Simulation summary

1. Ca$_3$SiO$_5$ (P6$_3$mc), $\mathrm{Al_{Si}}$ defect, 1 in 4: DFT-HSE06 (remark: doubtful: it includes the strain energy of another functional's geometry) substitutional energy 2.85 eV
2. Mg2Rh3Si (Cmmm), (010) surface, 19.0 Å film: DFT-r2SCAN average nearest-neighbor distance ⟨d$_{NN}$⟩ 2.548 Å, vertical distance between the film's topmost and bottommost nuclei 17.38 Å, min. internuclear distance 2.461 Å
3. InNiBi (F-43m), Pt substituting for Ni, 1 in 8: DFT-r2SCAN lattice constant a 6.421 Å, average distance from the dopant site to its 8 nearest neighbors 2.840 Å, relative change in mean atomic volume 1.621 %
4. Si2GeSn (R3m), neutral Si vacancy (next to 4 Ge), 32-atom cell: DFT-PBEsol N(E) within ~0.4 eV of E$_F$ 0.145 states/eV per atom
5. La$_2$AgCu$_3$Al$_4$ (P$\bar{4}$m2), $\mathrm{Au_{Ag}}$ defect, 1 in 4: DFT (LDA) N(E) within ~0.4 eV of E$_F$ 0.664 states/eV per atom
6. ferroelectric orthorhombic ZrO$_2$: DFT-r2SCAN E$_f$ -3.73 eV/atom; vs experimental value: ZrO2 (baddeleyite, P21/c): formation enthalpy = -1097.5 kJ/mol, or -3.7915 eV/atom (298.15 K)
7. Mg$_2$RhAu (P4/mmm), (110) slab, 11.4 Å film: MS-B86bl work function 4.26 eV
8. BaFeNiP$_2$ (C2): DFT-r2SCAN N(E) within ~0.4 eV of E$_F$ 0.518 states/eV per atom, largest local spin magnetic moment μ$_{spin}$ 2.354 μB